Simulation summary

compound, system, method, remark, result
amorphous Al2O3 with 7.2×10¹⁴ OH/cm², "reaction [C2H5O]* + Ru(tmm)(CO)3 → [C2H5O]Ru(tmm)(CO)2* + CO (Ru(tmm)(CO)3 = tricarbonyl(trimethylenemethane)ruthenium) at a full inhibitor layer of ethanol (bound by EtOH + OH* → C2H5O* + H2O; 5.4 per nm²), less one molecule per cell,, cell footprint 1.11 nm²", r²SCAN+rVV10, not checked against measurements; one patch of a glass that a learned potential made; the separated products may be too high; the slab has a lower form, reaction energy from the separated reactants to the separated products 1.22 eV
"AlN(10-10) with NH2 and H coadsorbed on all surface Al and N sites, respectively (one per site)", "reaction N-AlMe2* + NH2 → N-AlMe(CH2)* + NH3 (hydrogen abstraction by a radical; following N-H* + AlMe3 → N-AlMe2* + CH4; the grafted Al is bonded to one N and one NH2 of the surface), calculated in a cell of 0.93 square nanometers", rev-vdW-DF2//r²SCAN+rVV10, not checked against measurements, "reaction energy from separated reactants to separated products -0.55 eV; reaction energy ΔEr before product desorption, referenced to the separated reactants -0.74 eV; desorption energy of the gas-phase product 0.19 eV"
the reaction SiH2Cl2* → SiHCl2* + H* on Si-terminated Mo5Si3(110), -, optB88-vdW//rev-vdW-DF2, not checked against measurements, ΔEr (each adsorbed species calculated separately) -0.81 eV
scission of chemisorbed SiH2F into adsorbed SiH2 and adsorbed F on CsCl-type RuSi(110) with Ru/Si termination, -, RPBE//rev-vdW-DF2, not checked against measurements, ΔEr (each adsorbed species calculated separately) 0.84 eV
reaction MoCp(NH)* → Mo(NH)* + (Cp)* on Mo/N-terminated β-Mo2N(001), -, RPBE//rev-vdW-DF2, this method puts whole depositions too far uphill; the program warned about an electronic state, ΔEr (each adsorbed species calculated separately) 1.83 eV
cyclo[C(CH2CH3)CH2CH2CH2CH2]_ads → cyclo[C(CH2CH3)CH2CH2CH2CH]_ads + H_ads at the Ni/Si-terminated NiSi(111) surface, -, rev-vdW-DF2, not checked against measurements, ΔEr (each adsorbed species calculated separately) -0.37 eV
bare (110) face of molybdenum, "reaction SiMe3Cl → SiMe3* + Cl* (SiMe3Cl = chlorotrimethylsilane), cell footprint 1.12 nm²", r²SCAN+rVV10, not checked against measurements, "energy of the adsorbed products relative to the separated reactants, with surface annealing -2.64 eV"
cyclo[C(CHCH3)CHCHCHCH]_ads → cyclo[C(CHCH2)CHCHCHCH]_ads + H_ads at the Al/Co-terminated CoAl(110) surface, -, rev-vdW-DF2, not checked against measurements, ΔEr (each adsorbed species calculated separately) -0.58 eV
"H-terminated Si0.75Ge0.25(001)-(2×1) apart from the reaction site, pseudomorphically strained to Si (−1.0%)", "reaction Cl* + H* → HCl(g) (recombinative desorption) at neighbouring atoms of two dimers in one row (Si-Cl and Si-H), cell cross-section 2.36 nm² parallel to the surface", RPBE//r²SCAN+rVV10, not checked against measurements; one random arrangement of the alloy, ΔE_rxn (separated products) 2.78 eV
amorphous HfO2 with 6.7×10¹⁴ OH/cm², "reaction O-H* + Hf(NMe2)4 → O-Hf(NMe2)3* + HNMe2 (Hf(NMe2)4 = tetrakis(dimethylamido)hafnium) at a full inhibitor layer of hexanethiol (bound by HexSH + OH* → C6H13S* + H2O; 4.2 per nm²), cell footprint 1.19 nm²", ωB97M-V//r²SCAN+rVV10, not checked against measurements; one patch of a glass that a learned potential made, "ΔE, separated reactants → adsorbed products 1.12 eV; reaction energy from the separated reactants to the separated products -0.21 eV"
amorphous InGaZnO4 with 6.9×10¹⁴ OH/cm², "reaction Ru(tmm)(CO)3 → Ru(tmm)(CO)2* + CO (Ru(tmm)(CO)3 = tricarbonyl(trimethylenemethane)ruthenium), cell footprint 1.16 nm²", rev-vdW-DF2//r²SCAN+rVV10, not checked against measurements; one patch of a glass that a learned potential made; the slab has a lower form, "ΔE, separated reactants → adsorbed products 0.54 eV; reaction energy from the separated reactants to the separated products 0.63 eV; desorption energy of the gaseous by-product 0.09 eV"
elementary step CCHCC* → CHC* + C2* on IrAl(110) with mixed Al/Ir termination, -, optB88-vdW//rev-vdW-DF2, not checked against measurements, ΔEr (each adsorbed species calculated separately) -0.18 eV